Computed values

[r²SCAN] Mg2Ni2PtZn5 in P4/mbm, #127: unscreened plasma energy of the conduction electrons = 4.76 eV, minimum principal-axis bare plasma energy ħω_p,min = 4.19 eV, lowest plasmon energy ħω_pl = 13.92 eV, LSPR quality factor −ε′/ε″ (λ = 633 nm) = 0.32, solar absorptance at zero transmittance = 35 %, fraction of daylight transmitted by a 10-nm-thick film = 26 %
[r²SCAN] V4W5 in C2/m, #12: unscreened plasma energy of the conduction electrons = 5.96 eV, minimum principal-axis bare plasma energy ħω_p,min = 5.58 eV, LSPR quality factor −ε′/ε″ (λ = 633 nm) = 0.06, solar absorptance at zero transmittance = 35 %, fraction of daylight transmitted by a 10-nm-thick film = 18 %, hyperbolic window width = 0.00 eV
[r²SCAN] IrCu5Ga2 in Pbam, #55: unscreened plasma energy of the conduction electrons = 4.54 eV, minimum principal-axis bare plasma energy ħω_p,min = 3.88 eV, lowest plasmon energy ħω_pl = 17.12 eV, LSPR quality factor −ε′/ε″ (λ = 633 nm) = 0.44, solar absorptance at zero transmittance = 34 %, fraction of daylight transmitted by a 10-nm-thick film = 25 %
[r²SCAN] NpH2 in Fm-3m, #225: unscreened plasma energy of the conduction electrons = 2.50 eV, lowest plasmon energy ħω_pl = 14.49 eV, interband transition threshold = 0.42 eV, solar absorptance at zero transmittance = 61 %, fraction of daylight transmitted by a 10-nm-thick film = 43 %, average interband ε₂ between 800 and 2500 nm = 14
[r²SCAN] Np2Se5 in P42/nmc, #137: unscreened plasma energy of the conduction electrons = 3.98 eV, minimum principal-axis bare plasma energy ħω_p,min = 0.69 eV, lowest plasmon energy ħω_pl = 18.42 eV, solar absorptance at zero transmittance = 54 %, fraction of daylight transmitted by a 10-nm-thick film = 65 %, hyperbolic window width = 0.47 eV
[r²SCAN] Ni3B in I-4, #82: unscreened plasma energy of the conduction electrons = 2.99 eV, minimum principal-axis bare plasma energy ħω_p,min = 2.46 eV, lowest plasmon energy ħω_pl = 16.95 eV, LSPR quality factor −ε′/ε″ (λ = 633 nm) = 0.54, solar absorptance at zero transmittance = 34 %, fraction of daylight transmitted by a 10-nm-thick film = 29 %
[r²SCAN] YHf4Zn5 in P4/mmm, #123: unscreened plasma energy of the conduction electrons = 2.46 eV, minimum principal-axis bare plasma energy ħω_p,min = 1.50 eV, lowest plasmon energy ħω_pl = 14.88 eV, solar absorptance at zero transmittance = 45 %, fraction of daylight transmitted by a 10-nm-thick film = 19 %, hyperbolic window width = 0.00 eV
[r²SCAN] Ca3Ag8Bi in R3m, #160: unscreened plasma energy of the conduction electrons = 2.97 eV, minimum principal-axis bare plasma energy ħω_p,min = 2.62 eV, lowest plasmon energy ħω_pl = 9.13 eV, LSPR quality factor −ε′/ε″ (λ = 633 nm) = 0.69, solar absorptance at zero transmittance = 33 %, fraction of daylight transmitted by a 10-nm-thick film = 32 %
[r²SCAN] Y6RhSe3S2 in C2/m, #12: unscreened plasma energy of the conduction electrons = 2.84 eV, minimum principal-axis bare plasma energy ħω_p,min = 2.26 eV, lowest plasmon energy ħω_pl = 16.61 eV, LSPR quality factor −ε′/ε″ (λ = 633 nm) = 0.13, solar absorptance at zero transmittance = 51 %, fraction of daylight transmitted by a 10-nm-thick film = 59 %
[r²SCAN] Ca2MgPt4Sb3 in P-4m2, #115: unscreened plasma energy of the conduction electrons = 4.45 eV, minimum principal-axis bare plasma energy ħω_p,min = 4.37 eV, lowest plasmon energy ħω_pl = 13.74 eV, LSPR quality factor −ε′/ε″ (λ = 633 nm) = 0.32, solar absorptance at zero transmittance = 44 %, fraction of daylight transmitted by a 10-nm-thick film = 43 %
[r²SCAN] Cr2MnCo in Pmmm, #47: unscreened plasma energy of the conduction electrons = 2.95 eV, minimum principal-axis bare plasma energy ħω_p,min = 2.61 eV, lowest plasmon energy ħω_pl = 15.61 eV, solar absorptance at zero transmittance = 46 %, fraction of daylight transmitted by a 10-nm-thick film = 16 %, hyperbolic window width = 0.00 eV
[r²SCAN] Sr2Au3Sb in Fmmm, #69: unscreened plasma energy of the conduction electrons = 3.21 eV, minimum principal-axis bare plasma energy ħω_p,min = 0.90 eV, lowest plasmon energy ħω_pl = 9.10 eV, LSPR quality factor −ε′/ε″ (λ = 633 nm) = 0.19, solar absorptance at zero transmittance = 50 %, fraction of daylight transmitted by a 10-nm-thick film = 38 %
[r2SCAN+U] RaCe2Mn2O7 in I4/mmm, #139: unscreened plasma energy of the conduction electrons = 1.56 eV, minimum principal-axis bare plasma energy ħω_p,min = 0.60 eV, lowest plasmon energy ħω_pl = 1.30 eV, optical transparency window width ΔE above the plasmon = 0.00 eV, solar absorptance at zero transmittance = 77 %, fraction of daylight transmitted by a 10-nm-thick film = 85 %
[r²SCAN] Ca2Ga5Ge in Cmcm, #63: unscreened plasma energy of the conduction electrons = 3.05 eV, minimum principal-axis bare plasma energy ħω_p,min = 2.68 eV, lowest plasmon energy ħω_pl = 13.41 eV, solar absorptance at zero transmittance = 41 %, fraction of daylight transmitted by a 10-nm-thick film = 15 %, hyperbolic window width = 0.00 eV
[r²SCAN] Hf3Zr2Sn2 in C2/m, #12: unscreened plasma energy of the conduction electrons = 2.45 eV, minimum principal-axis bare plasma energy ħω_p,min = 2.19 eV, lowest plasmon energy ħω_pl = 16.58 eV, solar absorptance at zero transmittance = 44 %, fraction of daylight transmitted by a 10-nm-thick film = 24 %, hyperbolic window width = 0.00 eV
[r²SCAN] MnGaCr4S8 in F-43m: unscreened plasma energy of the conduction electrons = 2.15 eV, lowest plasmon energy ħω_pl = 20.49 eV, solar absorptance at zero transmittance = 73 %, fraction of daylight transmitted by a 10-nm-thick film = 58 %, average interband ε₂ between 800 and 2500 nm = 2.0
[r²SCAN] TaVB4 in P6/mmm, #191: unscreened plasma energy of the conduction electrons = 5.58 eV, minimum principal-axis bare plasma energy ħω_p,min = 5.44 eV, LSPR quality factor −ε′/ε″ (λ = 633 nm) = 0.98, solar absorptance at zero transmittance = 31 %, fraction of daylight transmitted by a 10-nm-thick film = 31 %, hyperbolic window width = 0.00 eV
[r²SCAN] Pd2AuTe3 in P-3m1, #164: unscreened plasma energy of the conduction electrons = 3.07 eV, minimum principal-axis bare plasma energy ħω_p,min = 2.51 eV, lowest plasmon energy ħω_pl = 16.04 eV, LSPR quality factor −ε′/ε″ (λ = 633 nm) = 0.41, solar absorptance at zero transmittance = 34 %, fraction of daylight transmitted by a 10-nm-thick film = 17 %
[r²SCAN] La5Zn2In5 in C2/m: unscreened plasma energy of the conduction electrons = 2.15 eV, minimum principal-axis bare plasma energy ħω_p,min = 1.63 eV, lowest plasmon energy ħω_pl = 11.74 eV, LSPR quality factor −ε′/ε″ (λ = 633 nm) = 0.10, solar absorptance at zero transmittance = 41 %, fraction of daylight transmitted by a 10-nm-thick film = 20 %
[r²SCAN] Mg3RhCu2 in P-3m1, #164: unscreened plasma energy of the conduction electrons = 6.86 eV, minimum principal-axis bare plasma energy ħω_p,min = 6.78 eV, lowest plasmon energy ħω_pl = 14.17 eV, LSPR quality factor −ε′/ε″ (λ = 633 nm) = 0.44, solar absorptance at zero transmittance = 26 %, fraction of daylight transmitted by a 10-nm-thick film = 27 %
[r²SCAN] Pt5GaSn in P4/mmm, #123: unscreened plasma energy of the conduction electrons = 4.15 eV, minimum principal-axis bare plasma energy ħω_p,min = 3.81 eV, lowest plasmon energy ħω_pl = 20.54 eV, LSPR quality factor −ε′/ε″ (λ = 633 nm) = 0.12, solar absorptance at zero transmittance = 37 %, fraction of daylight transmitted by a 10-nm-thick film = 15 %
[r2SCAN+rVV10] CuBi in Pmma, #51: unscreened plasma energy of the conduction electrons = 4.96 eV, minimum principal-axis bare plasma energy ħω_p,min = 2.11 eV, lowest plasmon energy ħω_pl = 13.24 eV, LSPR quality factor −ε′/ε″ (λ = 633 nm) = 0.08, solar absorptance at zero transmittance = 39 %, fraction of daylight transmitted by a 10-nm-thick film = 24 %
[r²SCAN] Y3Mg2RhPt2Zn in Amm2: unscreened plasma energy of the conduction electrons = 3.17 eV, minimum principal-axis bare plasma energy ħω_p,min = 2.71 eV, lowest plasmon energy ħω_pl = 12.45 eV, LSPR quality factor −ε′/ε″ (λ = 633 nm) = 0.57, solar absorptance at zero transmittance = 39 %, fraction of daylight transmitted by a 10-nm-thick film = 38 %
[r2SCAN+rVV10] La3HfSb5 in P63/mcm, #193: unscreened plasma energy of the conduction electrons = 3.11 eV, minimum principal-axis bare plasma energy ħω_p,min = 1.80 eV, lowest plasmon energy ħω_pl = 14.56 eV, solar absorptance at zero transmittance = 51 %, fraction of daylight transmitted by a 10-nm-thick film = 24 %, hyperbolic window width = 0.00 eV
[r²SCAN] Ca10Sb4O3 in I4/mmm, #139: unscreened plasma energy of the conduction electrons = 2.14 eV, minimum principal-axis bare plasma energy ħω_p,min = 0.70 eV, lowest plasmon energy ħω_pl = 8.75 eV, solar absorptance at zero transmittance = 71 %, fraction of daylight transmitted by a 10-nm-thick film = 82 %, hyperbolic window width = 0.04 eV
[r²SCAN] Ca2Pt3Ge in R-3m: unscreened plasma energy of the conduction electrons = 5.25 eV, minimum principal-axis bare plasma energy ħω_p,min = 4.24 eV, lowest plasmon energy ħω_pl = 11.43 eV, LSPR quality factor −ε′/ε″ (λ = 633 nm) = 0.48, solar absorptance at zero transmittance = 34 %, fraction of daylight transmitted by a 10-nm-thick film = 29 %
[r²SCAN] MnIrPtAl in I-4m2, #119: unscreened plasma energy of the conduction electrons = 3.69 eV, minimum principal-axis bare plasma energy ħω_p,min = 3.09 eV, lowest plasmon energy ħω_pl = 17.94 eV, solar absorptance at zero transmittance = 41 %, fraction of daylight transmitted by a 10-nm-thick film = 16 %, hyperbolic window width = 0.01 eV
[r²SCAN] half-Heusler TiFeSb: unscreened plasma energy of the conduction electrons = 3.17 eV, lowest plasmon energy ħω_pl = 0.86 eV, optical transparency window width ΔE above the plasmon = 0.00 eV, solar absorptance at zero transmittance = 57 %, fraction of daylight transmitted by a 10-nm-thick film = 32 %, average interband ε₂ between 800 and 2500 nm = 7.4
[r²SCAN] ScCu2Sn2 in I4/mmm, #139: unscreened plasma energy of the conduction electrons = 4.18 eV, lowest plasmon energy ħω_pl = 14.51 eV, LSPR quality factor −ε′/ε″ (λ = 633 nm) = 0.16, solar absorptance at zero transmittance = 43 %, fraction of daylight transmitted by a 10-nm-thick film = 26 %, hyperbolic window width = 0.00 eV
[r2SCAN+rVV10] AgAu2GeSe4 in I222, #23: unscreened plasma energy of the conduction electrons = 1.65 eV, minimum principal-axis bare plasma energy ħω_p,min = 1.58 eV, lowest plasmon energy ħω_pl = 13.94 eV, solar absorptance at zero transmittance = 70 %, fraction of daylight transmitted by a 10-nm-thick film = 55 %, hyperbolic window width = 0.00 eV
[r²SCAN] FePd3Pt2 in Cmmm, #65: unscreened plasma energy of the conduction electrons = 5.75 eV, minimum principal-axis bare plasma energy ħω_p,min = 5.26 eV, LSPR quality factor −ε′/ε″ (λ = 633 nm) = 0.61, solar absorptance at zero transmittance = 27 %, fraction of daylight transmitted by a 10-nm-thick film = 16 %, hyperbolic window width = 0.00 eV
[r²SCAN] Y3IrPdAgIn3 in P-6: unscreened plasma energy of the conduction electrons = 3.57 eV, minimum principal-axis bare plasma energy ħω_p,min = 2.74 eV, lowest plasmon energy ħω_pl = 12.51 eV, LSPR quality factor −ε′/ε″ (λ = 633 nm) = 0.06, solar absorptance at zero transmittance = 43 %, fraction of daylight transmitted by a 10-nm-thick film = 25 %